First-principles data

When tetragonal PtAsBr (space group P42/mmc, #131) is calculated with r2SCAN+rVV10, the mean ε2 over 800–2500 nm (interband only, no Drude term) is 14.
We ran r2SCAN on tetragonal Ni6IrPd (space group P4/mmm, #123) and found that its mean ε2 over 800–2500 nm (interband only, no Drude term) is 52.
When tetragonal TiNb2Al2 (space group P4/mbm, #127) is calculated with r2SCAN, the mean ε2 over 800–2500 nm (interband only, no Drude term) is 25.
We ran r2SCAN on hexagonal Hf3Ni4Si2 (space group P-62m, #189) and found that its mean ε2 over 800–2500 nm (interband only, no Drude term) is 25.